clean Ir(111) surface, C atom (bonded to N and 2 C, and to Ir of the surface; one of 2 alike) of intact adsorbed benzotriazole, surface coverage 0.98 nm⁻² by PBEsol ΔSCF on r²SCAN+rVV10 geometries (remark: not checked against measurements) => core-level C 1s binding-energy shift (relative to C bonded to N and 2 C in gaseous benzotriazole, a mean over 2 such atoms, after adding the adsorbate-free surface's work function) -0.50 eV
hexagonal La2O3, cobalt atom occupying a lanthanum lattice site (Co(La)), total magnetization (μB): 3 for q = -1, 2 for q = -2, metastable minimum for q = -2 by DD-r²SCAN (remark: it has rearranged away from the named sites; such values missed their lab check) => vertical optical transition energy for electron ionization at q = -2 2.93 eV
gas-phase dissociative electron attachment e⁻ + ZrPh(OMe)3 → Zr(OMe)3⁻ + Ph by B2GP-PLYP-D3(BJ)//ωB97X-D3(BJ) (remark: not checked against measurements) => thermochemical reaction threshold ΔE(0 K) 3.33 eV
Ni2Al3 (space group P-3m1), P trapped at a vacancy of Al, the lowest of the inequivalent Al sites, P next to 5 Ni and 6 Al, including the vacancy's formation, P taken from PH3 with release of H2, removed Al referred to the pure element by RPBE on rescaled r²SCAN geometries (remark: not checked against measurements) => solution energy E_sol excluding zero-point energy 0.69 eV, ZPE-corrected solution energy (ZPE from r2SCAN) 0.51 eV
β-Ga2O3, chlorine–calcium defect pair (Cl(O)–Ca(Ga)), charge +2, spin 1, on the Ga site with 4 O at a mean 1.84 Å and the O site with 3 Ga at a mean 1.91 Å, about C1 symmetry, nucleus: Ga with 4 O at 1.81 to 1.89 Å, 1.89 Å from the atom with the most spin by PBEsol on HSE06 geometries => e²qQ/h for ⁶⁹Ga 27.5 MHz, Voronoi spin population of the atom -0.002 electrons
individual Mo adatom at the Co(0001) B-step with triangular microfacets by transition-state theory on RPBE (remark: the same calculation in r2SCAN+rVV10 missed its lab check on barriers; the search for paths was incomplete; a saddle lies slightly off the traced path; the prefactor is assumed, and may be tenfold off) => frequency per pathway of exchange descent at the step edge at 25 °C 2.5e+10 s⁻¹, frequency per pathway of exchange descent at the step edge at 100 °C 6.7e+10 s⁻¹
amorphous In-Zn-O with In:Zn = 2:1, In atom (bonded to 6 O at 2.08 to 2.35 Å), quenched structure 6, no defects by HSE06 on r²SCAN geometries (remark: such values missed their lab check, which had only other elements; a learned potential made the glass) => ¹¹⁵In NQCC (C_Q) -219 MHz
OH-terminated amorphous SiO2 (4.1 OH nm⁻²), band of the Si-O stretch of O bonded to Hf and Si (mixed with the antisymmetric Hf-O stretch of O bonded to Hf and Si; the lower in wavenumber of 2 such; one mode per cell) at the reacting site before the step (O)2HfCl2* + H2O → (O)2HfCl(OH)* + HCl (earlier: HfCl4 binds at O-H and loses Cl as HCl, then the grafted group loses Cl as HCl to another O-H), 1.5 nm² per periodic cell by r²SCAN+rVV10 (remark: one small patch, and a learned potential made the glass) => mean bond length ⟨r⟩ of the stretching bonds 1.605 Å, Cartesian harmonic force constant k coupling the two atoms along their bond 26.7 eV/Å², assigned motion's contribution to the vibrational band 57 %
GaN, scandium–fluorine defect pair (Sc(Ga)–F(N)), charge 0, atom: N with 3 Ga at 1.91 to 1.95 Å and 1 Sc at 2.09 Å, 2.1 Å from the defect by HSE06 ΔSCF on r²SCAN geometries (remark: such values missed their lab check) => N 1s binding energy shift with respect to the pristine bulk -0.46 eV
reaction Si2Cl6* → 2 SiCl3* on Si-terminated IrSi(011) (axes b < a < c) precovered with 19.1 Ir per nm², slab cell with a surface area of 1.57 nm² by harmonic transition-state theory on optB88-vdW//rev-vdW-DF2 (remark: the same calculation in rev-vdW-DF2 missed its lab check on clean surfaces' barriers; the surface itself rearranges; DFT didn't follow the whole path; the saddle is mainly another motion than the bond's breaking; may be too fast, as any rise to the separated fragments isn't counted) => 200 °C forward rate constant, log10(k/s⁻¹) 5.9, 300 °C forward rate constant, log10(k/s⁻¹) 7.0, 400 °C forward rate constant, log10(k/s⁻¹) 7.8
rhombohedral LaAlO3 (space group R-3c), vacancy of Al, net spin 0 μB at charge -1 and 1 μB at charge -2 by DFT (r2SCAN) (remark: one charge is never the lowest (negative U); the spin is unsure; one vibration describes it poorly; from an extrapolated curve; such values missed their lab check) => Huang–Rhys factor in charge state -1, starting from the geometry of charge state -2 9.6, Huang–Rhys factor in charge state -2, starting from the geometry of charge state -1 130
Si0.5Ge0.5(100), with OH on each dimer's Si and H on its Ge, on alternate sides of the row, etch step (*GeH)(*Si)2Si(OH) + HF(g) → (*GeH)(*Si)SiF(OH) + *SiH (HF breaking the Si-Si back bond), at a site where one Si atom starts bonded to O at 1.66, Si at 2.35, Si at 2.37, Ge at 2.47 Å, 1.22 nm² cell by r²SCAN+rVV10 (remark: this method missed its lab check on barriers; one random arrangement of the alloy) => E(TS) − E(adsorbed state) 1.68 eV, transition state energy with respect to the separated reactants 0.98 eV, reverse barrier 2.04 eV
the reaction SiH4* → SiH3* + H* on Si-terminated CoSi2(111) precovered with 4.0 (Cp) per nm², 1.49 nm² cell by RPBE//rev-vdW-DF2 (remark: the layer has a lower arrangement that the search missed; the barrier may be too high, as the path starts above the reactants' lowest state; the saddle has no imaginary mode on a rigid slab; the layer rearranges into a higher form than its reference, and a lower one may exist; DFT didn't follow the whole path; the reactant is unbound in this method, so this means little) => activation energy (Ea) relative to the adsorbed reactant state 1.21 eV
amorphous Ga-Zn-O with Ga:Zn = 1:5, O atom (bonded to 3 Zn; 2.80 Å from the defect) at an O vacancy holding two H (charge 0; as two H on metals; the missing O was bonded to 1 Ga and 3 Zn; nearest metals Zn at 1.6 Å, Ga at 2.0 Å, Zn at 2.2 Å, Zn at 2.3 Å and Ga at 3.3 Å) by HSE06 on r²SCAN geometries (remark: such values missed their lab check; a learned potential made the glass) => ¹⁷O quadrupolar coupling constant C_Q 4.49 MHz
VSi2 (space group P6_222), bound O–vacancy pair, with the vacancy on the Si site,, oxygen with 1 Si and 2 V in its coordination shell by RPBE on rescaled r²SCAN geometries (remark: not checked against measurements) => interstitial O–vacancy binding energy without zero-point correction (positive = attractive) 1.86 eV, vacancy trap binding energy for the oxygen interstitial (attraction positive, r2SCAN ZPVE included) 1.88 eV
neutral aqueous hydrolysis of Ti(OH)3–OTi(OH)3 (a cluster mimicking TiO2) at the Ti–O bond, 1 extra explicit H2O, pure water, hydrolysis by ωB97M-V/C-PCM//B3LYP-D4 (remark: this method missed its lab check; the metal has fewer neighbors than in many solids, so may react far more easily than its film; the metal may hold too few waters; ωB97M-V's barriers on metals are below measured ones; forms with a further bridge, which can be much lower, were left out) => overall free-energy barrier ΔG‡ (25 °C, largest climb from the reactants or any earlier minimum) 38.9 kJ mol⁻¹, log10 k (Eyring, per bond, k in s⁻¹, 25 °C, pure water) 6.0
interstitial B at the Σ9 (221)[1-10] symmetric tilt grain boundary in CsCl-type NiAl, 0.25 nm² of GB area per B atom, stretched perpendicular to the GB plane at 0 K, in-plane lattice parameters fixed, bicrystal of 56 sites, 4.0 Å minimum width, GBs 14 Å apart, strain measured from the undoped bicrystal length, tension taken as positive by RPBE (remark: a lower structure of the boundary may exist; a rearranged structure's, as it has already given way in part) => σn at ε = 18% 13.3 GPa, σn at ε = 21% 15.0 GPa, σn at ε = 24% 16.2 GPa, σn at ε = 24.75% 14.9 GPa, σn at ε = 25.5% 14.8 GPa
amorphous In-Ga-O with In:Ga = 2:1, metal with a share of the trapped electrons at an O vacancy (charge 0) by HSE06 ΔSCF on r²SCAN geometries (remark: not checked against measurements; a learned potential made the glass; some sites may ionize in a larger cell; some sites aren't minima in HSE06; some sites include a lasting rearrangement of the glass) => ΔEB(In 3d) relative to the In average in the defect-free film (mean of the 19 sites coordinated to 5 O) -0.39 eV
amorphous 2:1:2 indium-gallium-zinc oxide, Zn atom (bonded to 3 O; to 4 O without the defect; 1.68 Å from the defect) at an O vacancy with one H 3.5 Å away (charge -1; as H on metal; the missing O was bonded to 1 In, 1 Ga and 1 Zn; the metals nearest to the vacant site are Zn at 1.7 Å, In at 1.9 Å, In at 2.4 Å, Zn at 3.3 Å and In at 3.4 Å) by HSE06 on r²SCAN geometries (remark: such values missed their lab check; a learned potential made the glass; it may ionize in a larger cell; metals trap two of the electrons, and in HSE06 such forms are almost never as stable as charge +1) => electric quadrupole interaction constant C_Q(⁶⁷Zn) -21.3 MHz
thermal ALD of Pt on Pt(111) using sequential pulses of Pt(acac)2, O2 and H2, doses: 10 Pa for 2 s then 100 Pa for 10 s then 100 Pa for 10 s, with 5 s purges, acac: acetylacetonate by a mean-field microkinetic model on RPBE//rev-vdW-DF2 (worse than guessing on published processes) (remark: this model missed its lab check; the model has no sink for the precursor's carbon, so any that stays limits growth; no growth of Pt; that may be false, as this functional puts deposition too far uphill) => net Pt atom uptake per ALD cycle at 100 °C 0.00 atoms/nm², net Pt atom uptake per ALD cycle at 200 °C 0.00 atoms/nm², net Pt atom uptake per ALD cycle at 300 °C -0.035 atoms/nm²
aqueous cleavage of the Si-O bond of Si(OH)3-OPO(OH)2 (a cluster model of phosphosilicate glass) by HF with H3PO4, 1 M pre-complexed etchant, +3 explicit H2O, associative route by LC-ωPBE-D3(BJ)/SMD//B3LYP-D4 (remark: this method missed its lab check) => ΔG(separated reactants → reactant complex) at 25 °C -9.4 kJ mol⁻¹, first transition-state Gibbs energy referenced to infinitely separated reactants (silicon–fluorine bond formation and 2 hydrogen transfers, 25 °C) 33.4 kJ mol⁻¹, ΔG(separated reactants → intermediate adduct) at 25 °C -9.7 kJ mol⁻¹, Gibbs energy of the Si–O cleavage transition state (TS2) at 25 °C measured from the reactants at infinite separation -1.7 kJ mol⁻¹, Gibbs free energy of the product complex relative to the separated reactants at 25 °C -23.0 kJ mol⁻¹
(0001)-oriented β-Si3N4 with 6.0 OH and 6.0 NH surface species per nm², band of the Si-O stretch of OH bonded to Si (mixed with the antisymmetric Si-N stretch of NH bonded to two Si; one mode per cell) at the reacting site after the step O-H* + HfCl4 → O-HfCl3* + HCl, 1.5 nm² per periodic cell by rev-vdW-DF2 (remark: not checked against measurements; the product may have lower forms) => out-of-plane IR intensity per cell 20 km/mol
GaAlSb2 (space group P-4m2), palladium atom occupying an aluminum lattice site (Pd(Al)), chemically ordered alloy by hybrid DFT (HSE06) (remark: a further charge may be stable) => maximum stable charge state 0.00 e
Ti3SiC2 (space group P6_3/mmc), rhenium atom occupying a silicon lattice site (Re(Si)) by DFT (r2SCAN) => QTAIM atomic charge q(Re) -1.21 e, Re site moment, m(Re) 0 Bohr magnetons, V_rel 5.9 Å3, d_min(Re-Ti) 2.75 Å, d_min(Re-Si) 2.75 Å
Ti2AlN (space group P63/mmc), MAX-phase structure, in shear on (0001) along [1-100], other stresses relaxed by DFT (r2SCAN) => min. Ti-Al distance at max. stress (neighbors defined at zero strain) 2.73 Å, longest Ti-Al distance at maximum stress among pairs that are neighbours in the undeformed lattice 3.20 Å, min. Ti-N distance at max. stress (neighbors defined at zero strain) 2.02 Å, longest Ti-N distance at maximum stress among pairs that are neighbours in the undeformed lattice 2.12 Å, minimum Al–Al distance at maximum stress among atoms that are neighbors in the unstrained crystal 2.96 Å, longest Al–Al bond length at peak stress (bonds as defined in the unstrained crystal) 2.98 Å
W(NtBu)2(NMe2)2 adsorbed on bare MgO(100), intact molecule, surface coverage 0.57 nm^-2 by r²SCAN+rVV10 => shortest N_ads–Mg_surf bond distance 2.18 Å, shortest W_ads–O_surf bond distance 2.12 Å, largest change in W-N bond length on adsorption 0.165 Å, largest change in C-N bond length on adsorption 0.031 Å, largest change in C-H bond length on adsorption 0.013 Å
amorphous 3:2:1 indium-gallium-zinc oxide, O atom (bonded to 3 In; 3.72 Å from the defect) at interstitial H (charge -1; as H on metal; nearest metals In at 1.8 Å, Ga at 2.5 Å, Zn at 2.7 Å, In at 3.0 Å and Ga at 3.1 Å) by LAK on r²SCAN geometries (remark: such values missed their lab check; a learned potential made the glass; usually not the lowest form at this charge) => ¹⁷O quadrupolar coupling constant C_Q 2.89 MHz
CH2CN* → CH2* + CN* on Ni/Si-terminated NiSi(111) by harmonic transition-state theory on r²SCAN+rVV10//rev-vdW-DF2 (remark: the same calculation in rev-vdW-DF2 missed its lab check on barriers) => log10(k_rev/s⁻¹) at 300 °C, per site at unit coverages -2.3
α-Al2O3, vacancy–hafnium defect pair (V(Al)–Hf(Al)), charge +2, spin 2, about C1 symmetry, nucleus: O with 4 Al at 1.87 to 1.98 Å, 4.84 Å from the atom with the most spin by r²SCAN on HSE06 geometries (remark: the ground state is unsure) => electric quadrupole interaction constant eQV_zz/h of O-17 3.06 MHz, Voronoi spin population of the atom 0.144 electrons
amorphous Ga-Zn-O with Ga:Zn = 2:1, Zn atom (bonded to 5 O; to 3 O without the defect; 2.54 Å from the defect) at an O vacancy (charge +2; the missing O was bonded to 2 Ga and 1 Zn; nearest metals Ga at 1.9 Å, Ga at 2.2 Å, Zn at 2.5 Å, Ga at 3.4 Å and Ga at 3.5 Å) by DFT (r2SCAN) (remark: such values missed their lab check; a learned potential made the glass) => electric quadrupole interaction constant C_Q(⁶⁷Zn) 19.2 MHz, electric-field-gradient (EFG) asymmetry η 0.12
TaN (space group P-6m2), dissolved Cd, rich limits set by the pure elements or spontaneous vacancies, ignoring other compounds by PBEsol on r²SCAN geometries (remark: the same calculation in r2SCAN missed its lab check; a structure wasn't relaxed in its final electronic state) => Ta-rich equilibrium activation enthalpy of diffusion via V_Ta, with its most stable site as the zero of energy 6.55 eV, equilibrium activation energy Q for diffusion via Ta vacancies in the N-rich limit, measured from its lowest-energy site 3.88 eV
oxygen vacancy (V_O) in amorphous indium tin zinc oxide with In:Sn:Zn = 4:1:1, mean over sites, Fermi level at the conduction band minimum, against ½O2 by DFT (r2SCAN) (remark: a learned potential made the glass; not checked against measurements; some of its traps are shallow in r2SCAN, and may ionise in a larger cell; at some sites another trap is over 1 eV lower) => formation energy at charge 0 3.41 eV